a free-standing (101) film of 6 cation layers cut from polar orthorhombic (Pmn21) HfO2, indexed on a 3.4 × 5.1 × 3.8 Å cell, with 1 × (OH⁻ added on the positive face and H⁺ added on the negative face) per 26 Å² cell, faces named by its polarization as cut by r2SCAN on r2SCAN+rVV10 geometries (remark: not checked against measurements) → polymorph energy of the bulk from which the slab was cut, measured from the monoclinic (P21/c) bulk 125.0 meV per cation
T-phase (P42/nmc) Hf0.5Zr0.5O2 (101) film with 2 layers of metal ions and vacuum on both sides, indexed on a 3.6 × 3.6 × 5.2 Å cell, Hf and Zr in alternate planes, in-plane lattice relaxed, with areas as cut, bare by PBEsol on r2SCAN+rVV10 geometries (remark: not checked against measurements) → polymorph energy of the bulk from which the slab was cut, measured from the monoclinic (P21/c) bulk 106.6 meV per cation
a free-standing (111) film of 8 cation layers cut from cubic P-43m ZrO2, bare, held to its symmetry by one-shot HSE06 on r2SCAN+rVV10 orbitals and geometries (remark: not checked against measurements) → polymorph energy of the bulk from which the slab was cut, measured from the monoclinic (P21/c) bulk 126.6 meV per cation